Computed values

- SrAg₂GeS₄ (I222): r²SCAN ρ 4.627 g/cc, average nearest-neighbor distance ⟨dNN⟩ 2.407 Å, lattice parameter along the a axis 6.801 Å, cell length b 6.929 Å, c-axis lattice parameter 7.681 Å, average Sr-site bond length (8 nearest neighbors) 3.220 Å [measured: SrAg2GeS4 (tetragonal, I-42m): density 4.688 g/cm³ (calculated from X-ray cell)]
- CsCdClBr₂ (P2₁/m): r2SCAN+D3(BJ)-ATM lowest ω_opt(Γ) (< 0 if imaginary) 36.15 cm⁻¹, ε∞ (isotropic average) 3.096, directionally averaged long-wavelength refractive index 1.760
- ordered Sn₀.₁₂₅Ge₀.₇₅Si₀.₁₂₅ (I4̄), +1% (001) biaxial strain: r²SCAN lattice parameter along the a axis 5.812 Å, c-axis lattice parameter 11.41 Å, ρ 5.019 g/cc, average nearest-neighbor distance ⟨dNN⟩ 2.470 Å, min. Ge–1NN distance 2.437 Å, maximum distance from Ge to its first-shell neighbors 2.621 Å
- HfO₂ (P4₂/nmc): HSE06+BSE RI at 589 nm (incl. excitons) 2.251 [measured: HfO2 (phase not stated): refractive index 1.95 (infrared)]
- ZrTiIr (Imma): r²SCAN resistivity ρ at 300 K 35.7 μΩ cm
- YNi3ZnAl (P2/m), on the lattice of CaNi3ZnAl: PBEsol DOS near EF (about ±0.2 eV) 0.698 states/eV per atom, Drude plasma energy ħω_p averaged over directions 4.798 eV, (ρλ)_avg over directions 10.54 10⁻¹⁶ Ω m²
- LaYAl₂ (Amm2): LAK DOS near EF (about ±0.2 eV) 0.665 states/eV per atom, average vF 2.618 10⁵ m/s
- LaSi (Pnma), at the lattice parameters of ZrSi: r²SCAN average nearest-neighbor distance ⟨dNN⟩ 2.482 Å, average La-site bond length (7 nearest neighbors) 2.841 Å
- TiSi₄C₅ (I4̄m2): HSE06 calculated lowest direct bandgap 1.858 eV
- Ti2SnN (P63/mmc): LDA DOS near EF (about ±0.2 eV) 0.711 states/eV per atom
- CaRu₂P₂ (I4/mmm): PBEsol bulk modulus B0 125 GPa
- Ba₃HfZr₂O₉ (P3̄m1): LDA (remark: doubtful: it includes the strain energy of another functional's geometry) E_form -3.75 eV/atom
- Mg₆GeO₈ (Fm3̄m), -1.5% (001) biaxial strain: r2SCAN0 calculated bandgap 7.49 eV
- K₂HgBrCl₃ (Cm): PBEsol ε∞ (isotropic average) 3.290, directionally averaged long-wavelength refractive index 1.814
- Mg2NiN2 (Fmmm): optB88-vdW DOS near EF (about ±0.4 eV) 0.449 states/eV per atom, largest local spin magnetic moment μ_spin 0.782 Bohr magnetons
- CrAuSe₄ (P2/m): HSE06 largest local spin magnetic moment μ_spin 3.131 Bohr magnetons